r²SCAN run on Sc2ZrPd4Si4 (Immm) finished: optical absorption per unit volume of a small spherical particle in water between 400 and 700 nm = 14 μm²/μm³, optical absorption per unit volume of a small spherical particle in water between 700 and 1350 nm = 4.9 μm²/μm³
r²SCAN run on PdNiSc3 (P21/m) finished: optical absorption per unit volume of a small spherical particle in water between 400 and 700 nm = 19 μm²/μm³, optical absorption per unit volume of a small spherical particle in water between 700 and 1350 nm = 6.4 μm²/μm³
r²SCAN run on Ni2MnLa (R-3m) finished: optical absorption per unit volume of a small spherical particle in water between 400 and 700 nm = 16 μm²/μm³, optical absorption per unit volume of a small spherical particle in water between 700 and 1350 nm = 4.7 μm²/μm³
r²SCAN run on Pt2ScSi3 (C2/m) finished: optical absorption per unit volume of a small spherical particle in water between 400 and 700 nm = 12 μm²/μm³, optical absorption per unit volume of a small spherical particle in water between 700 and 1350 nm = 4.5 μm²/μm³